compound	symmetry	method	max. AM spin splitting [eV]	avg. altermagnetic splitting ΔE_avg [eV]	stabilization energy of the best altermagnetic state over the best non-altermagnetic state [meV per magnetic atom]
MnZn2P2	Fdd2, no. 43	r²SCAN+rVV10	0.37	0.059	78.6